Simulation summary

[DFT-PBEsol] Mg-Hf-Zr compound Mg3HfZr12 in P4/mmm, Ca atom occupying a Mg lattice site (site 1 of 2), 1 out of 6: ΔE_sub = 1.55 eV